DFT results

crystal; space group; case; method; result
TcMnO3; C2/c, No. 15; -; r²SCAN+U; "ρ 5.81 g cm⁻³; formation energy with respect to competing phases 50 meV per atom"
MoGe3P5; P-3m1, No. 164; -; r²SCAN+rVV10; net magnetization 0.0 Bohr magnetons per atom
RhSrCsH6; F-43m, No. 216; -; HSE06; computed electronic band gap 4.0 eV
Sc2VTe5; C2/c; -; r²SCAN+rVV10; formation energy from the elements -1.0 eV per atom
Co3NbP2; P2_1/m, No. 11; -; r²SCAN+rVV10; formation energy from the elements -0.7 eV per atom
InGeSb; P3, No. 143; -; r²SCAN+rVV10; volume 30 Å^3/atom
Fe5In3O12; P-31m; -; r²SCAN+U; "ρ 5.87 g cm⁻³; formation energy with respect to competing phases 35 meV per atom"
RuSnNi2O6; P2_1/m, No. 11; -; r²SCAN+U+rVV10; "ρ 6.83 g cm⁻³; formation energy with respect to competing phases 63 meV per atom; electronic density of states at the Fermi level N(E_F) 0.12 per eV per atom"
Co6MnSc4Si(01-11) surface; P-3m1, No. 164; -; r²SCAN+rVV10; surface energy per unit area 2.2 J/m^2
In3FeCaO4; R-3m, No. 166; -; r²SCAN; net magnetization 0.3 Bohr magnetons per atom
RuAu2O3; C2/m, No. 12; -; r²SCAN; volume 14 Å^3/atom
Ni5HgO6; R-3m, No. 166; -; r²SCAN+U; formation energy from the elements -1.1 eV per atom
SiB2CS2; P3m1; -; r²SCAN+rVV10; "ρ 2.76 g cm⁻³; formation energy with respect to competing phases 36 meV per atom; cohesive energy per atom 5.63 eV per atom"
Ag3PdGaO4; P4/nmm; -; r²SCAN; net magnetization 0.0 Bohr magnetons per atom
Ta3Te5; P21/m; no spin; r²SCAN+rVV10; "ρ 8.94 g cm⁻³; cohesive energy per atom 5.08 eV per atom; electronic density of states at the Fermi level N(E_F) 0.715 per eV per atom"
VIr2O7; P2_1/c, No. 14; -; r²SCAN+rVV10; formation energy from the elements -1.4 eV per atom
CaCu4Mn2O8; I4/mmm; -; r²SCAN+U; "largest local moment 3.16 μ_B; J_s 0.23 T; lowest energy among non-FM spin configurations, referenced to FM -78 meV per magnetic atom"
K3NaSeSCO3; P3, No. 143; -; HSEsol; "computed minimum direct band gap 2.92 eV; bandgap calculated with spin–orbit coupling (SOC) 2.84 eV; ρ 2.36 g cm⁻³; formation energy with respect to competing phases 39 meV per atom"
TaNbIr8; Amm2; -; revTPSS; volume 15 Å^3/atom
Re2Nb2Ba3K2O13; I4/mmm, No. 139; -; r²SCAN; bulk modulus B 159 GPa
rock-salt LaO; Fm-3m; no spin; r²SCAN; volume 17 Å^3/atom
SrZnSb3; Pbcm; -; r²SCAN; net magnetization 0.0 Bohr magnetons per atom
Zr3Cu5; Fmm2; -; r²SCAN; volume 16 Å^3/atom
Ta2VN5; Pm; -; r²SCAN; volume 11 Å^3/atom
Ga2In3Cu3P2S6; Cm, No. 8; -; r²SCAN+rVV10; net magnetization 0.0 Bohr magnetons per atom
SiAsS; P-1, No. 2; -; r²SCAN+rVV10; "shear modulus 13 GPa; Young's modulus (Y) 34 GPa"
Be4Al4C5; P-3m1; -; diffusion Monte Carlo on cohesion (with LDA's fixed nodes); atomisation energy per atom calculated with diffusion QMC 5.26 eV per atom
ZrRhCoTe6; P2_1/m, No. 11; -; r²SCAN+rVV10; volume 25 Å^3/atom
AuMn3; Fm-3m, No. 225; -; r²SCAN; "ρ 9.53 g cm⁻³; cohesive energy per atom 3.44 eV per atom; electronic density of states at the Fermi level N(E_F) 0.572 per eV per atom"
ZrNb2MnFe4; R3m; double counting: fixed, bands: pbesol, kelvin: 600; PBEsol+DMFT at 600 K with a fixed double counting; magnetic-ion character at the poorer band edge in DMFT, set to 0 if gapless or if a wide band determines the gap 0.00 %
Ga2TeSe2; I4_1md, No. 109; -; AFQMC on cohesion (with the RPA's size correction); "atomisation energy per atom calculated with AFQMC 3.31 eV per atom; relative correlation contribution to the cohesive energy 45 %"
Ti4MoNi3; Cmcm; (111) surface; PBEsol; surface energy per unit area 2.3 J/m^2